DFT results

1. ReSb₄ [P1̄], (100) in-plane biaxial strain of -0.5%: PBEsol N(E) within ~0.2 eV of E_F 0.359 states/eV per atom, energy difference ΔE with respect to the unstrained lattice 0.632 meV per atom, half-trace of the in-plane stress tensor (compression negative) -0.788 GPa
2. LiPt4PBi2 [P4/mmm]: RPBE N(E) within ~0.2 eV of E_F 0.542 states/eV per atom
3. MnFeSSe [R3m], under biaxial strain of +2.4% in the (101̄0) plane, other dimensions fixed: vdW-DF (remark: doubtful) N(E) within ~0.2 eV of E_F 0.484 states/eV per atom, spin polarization near E_F 55.14 %
4. NbSe2, sheet, -0.5% biaxial strain in its plane: GFN1-xTB (tight binding) N(E) within ~0.2 eV of E_F 1.624 states/eV per atom, energy difference ΔE with respect to the unstrained lattice 0.208 meV per atom, avg. in-plane σ_2D (tension > 0) -0.245 N/m
5. Ga₃W [I4/mmm]: PBE N(E) within ~0.2 eV of E_F 0.744 states/eV per atom, average electron speed at the Fermi level 3.464 10⁵ m/s
6. Co₂FeMn [P4mm], +0.5% strain applied along the [100] axis: PBEsol (remark: doubtful) N(E) within ~0.2 eV of E_F 1.488 states/eV per atom, average electron speed at the Fermi level 2.591 10⁵ m/s, spin polarization near E_F -16.60 %, highest spin moment of any atom 1.582 μ_B, energy difference ΔE with respect to the unstrained lattice 0.284 meV per atom, stress along the uniaxial loading direction (positive for tension) 1.474 GPa
7. VMoSr₂O₆ [P4/mmm]: LDA N(E) within ~0.2 eV of E_F 0.349 states/eV per atom
8. ReSSe [R3m]: optB88-vdW N(E) within ~0.2 eV of E_F 0.972 states/eV per atom, average electron speed at the Fermi level 2.426 10⁵ m/s, G_VRH 18.11 GPa, polycrystalline Young's modulus (Hill) 47.16 GPa, c11 74.92 GPa, c12 13.87 GPa
9. ordered PtSi₀.₂₅Ge₀.₇₅ [Pm], (001) in-plane biaxial strain of +2%: r2SCAN N(E) within ~0.2 eV of E_F 0.238 states/eV per atom, energy difference ΔE with respect to the unstrained lattice 8.949 meV per atom, half-trace of the in-plane stress tensor (compression negative) 4.396 GPa
10. rutile NbO₂: PBEsol N(E) within ~0.2 eV of E_F 0.532 states/eV per atom
11. RbScCuN2 [P-4m2], +5.4% shear strain between [100] and [001]: PBE N(E) within ~0.2 eV of E_F 0.525 states/eV per atom, spin polarization near E_F 22.68 %, highest spin moment of any atom 0.221 μ_B, energy difference ΔE with respect to the unstrained lattice 0.335 meV per atom, stress in shear 0.103 GPa
12. VSrAs₂ [I4/mmm]: PBE (remark: doubtful) N(E) within ~0.2 eV of E_F 0.624 states/eV per atom
13. rock-salt SiC [Fm-3m], +2.4% uniaxial strain along [111]: r2SCAN N(E) within ~0.2 eV of E_F 0.149 states/eV per atom
14. Hf2ZrNiSi4 [Pm], +2% uniaxial strain along [010], other dimensions held: r2SCAN N(E) within ~0.2 eV of E_F 0.464 states/eV per atom, energy difference ΔE with respect to the unstrained lattice 4.968 meV per atom, stress along the uniaxial loading direction (positive for tension) 4.927 GPa
15. CuO [P4₂/mmc]: RPBE N(E) within ~0.2 eV of E_F 0.572 states/eV per atom, average electron speed at the Fermi level 2.893 10⁵ m/s
16. AuCuCoSn [P3m1]: r2SCAN N(E) within ~0.2 eV of E_F 0.551 states/eV per atom, average electron speed at the Fermi level 3.808 10⁵ m/s